Computed values

Na<sub>7</sub>AgB<sub>4</sub>O<sub>10</sub> [P1, #1]; r2SCAN (remark: doubtful); hole effective mass m<sub>h</sub>* harmonically averaged over directions 8.536 m_e
AlVC2 [P3m1], +1% uniaxial strain along [0001]; PET-OMat-S (machine-learned potential); strain energy 0.687 meV/atom; stress along the uniaxial loading direction (positive for tension) 2.107 GPa
Sr<sub>2</sub>PbZrO<sub>6</sub> [P4/mmm, #123], under 4.5 GPa; PBEsol; a-axis length 4.145 angstrom; unit-cell parameter c 8.242 angstrom; ρ<sub>calc</sub> 6.681 g/cm3; mean nearest-neighbor separation 2.225 angstrom; minimum first-shell distance around O 2.023 angstrom; maximum distance from O to its first-shell neighbors 2.098 angstrom
In<sub>8</sub>N<sub>7</sub>P [Cm, #8]; PBE; formation enthalpy 0.14 eV atom⁻¹
MnS [P63/mmc], at 2 GPa; LDA; theoretical band gap 0.00 eV
HfSnTe4 [I-4, no. 82], -1.2% isotropic strain within the (001) plane; optB88-vdW (remark: doubtful: the gap is so narrow that the bands may be inverted); hole effective mass m<sub>h</sub>* harmonically averaged over directions 0.473 m_e
MgZnPI, 2D sheet, in-plane uniaxial ε = +3%, ⊥ shortest lattice translation; LDA (remark: without LO-TO splitting); ω<sub>max</sub>(Γ) 435 1/cm
TiTaC<sub>2</sub> [R-3m, #166], using the ZrTaC<sub>2</sub> cell parameters; revPBE; density of states within about 0.2 eV of the Fermi energy 0.346 states/eV per atom; ⟨v<sub>F</sub>⟩ 6.022 10⁵ m/s